First-principles data

ScN (scandium nitride) (Fm-3m, cubic), sheared along [1-10] on (110), cell otherwise free to relax / r2SCAN (remark: past the first instability in r2SCAN) / interatomic distance of the most elongated Sc-N neighbor pair at 7% applied shear strain 2.339 Å / interatomic distance of the most elongated Sc-N neighbor pair at 10.5% applied shear strain 2.392 Å / interatomic distance of the most elongated Sc-N neighbor pair at 14% applied shear strain 2.451 Å / interatomic distance of the most elongated Sc-N neighbor pair at 17.5% applied shear strain 2.512 Å / interatomic distance of the most elongated Sc-N neighbor pair at 21% applied shear strain 2.578 Å / interatomic distance of the most elongated Sc-N neighbor pair at 24.5% applied shear strain 2.645 Å